Computed values

1. LaAuIn2Si (space group Imm2): r²SCAN (remark: without LO-TO splitting) highest-frequency Γ mode without LO–TO splitting 323 cm^-1
2. VPdAl2 (space group P4/mmm): PBEsol (remark: without LO-TO splitting) highest-frequency Γ mode without LO–TO splitting 365 cm^-1
3. SnPtS2Se2 (space group P-6m2): optB86b-vdW (remark: without LO-TO splitting) highest-frequency Γ mode without LO–TO splitting 291 cm^-1
4. D023 Pd$_{3}$In, ε$_{biax}$ = +2% in the (100) plane: HSE06 (remark: without LO-TO splitting) highest-frequency Γ mode without LO–TO splitting 192 cm^-1
5. Al2 Sr1 Zn2 (space group I4/mmm, No. 139): SevenNet-0 (machine-learned potential) (remark: without LO-TO splitting) highest-frequency Γ mode without LO–TO splitting 207 cm^-1
6. H3 I1 Si1 (space group Pmn2$_{1}$, No. 31), P = 1.5 GPa: CHGNet 0.3.0+D3(BJ) (machine-learned potential) (remark: without LO-TO splitting) highest-frequency Γ mode without LO–TO splitting 2483 cm^-1
7. Ag1 B2 Li1 Te4 (space group I$\bar{4}$, No. 82): PBEsol (remark: without LO-TO splitting) highest-frequency Γ mode without LO–TO splitting 537 cm^-1
8. ordered Mg$_{0.2}$Hg$_{0.2}$Zn$_{0.6}$S (space group R3m, No. 160): PET-OMat-S+D3(BJ) (machine-learned potential) (remark: without LO-TO splitting) highest-frequency Γ mode without LO–TO splitting 395 cm^-1
9. CrAl2 (space group P6/mmm): HSE06 (remark: without LO-TO splitting) highest-frequency Γ mode without LO–TO splitting 453 cm^-1
10. Ga2 Zr1 (space group P6/mmm, No. 191): HSE06 (remark: without LO-TO splitting) highest-frequency Γ mode without LO–TO splitting 298 cm^-1
11. Pt1 Sr2 Zn1 (space group R3m, No. 160): LDA (remark: without LO-TO splitting) highest-frequency Γ mode without LO–TO splitting 212 cm^-1
12. Au2 La1 Ti1 Zn1 (space group I$\bar{4}$m2, No. 119): HSE06 (remark: without LO-TO splitting) highest-frequency Γ mode without LO–TO splitting 212 cm^-1